Q: What does HSE06 on r²SCAN+rVV10 geometries give for a CuAlP2S6 monolayer isostructural with monolayer CuInP2S6 (upward dipole, relaxed starting from a polar structure) (remark: not checked against measurements; another form is lower than the polar one)?
A: The P_2D (out of plane, positive upward) is 5.86 pC/m and the change in electrostatic potential from the vacuum below to the vacuum above is 0.662 V.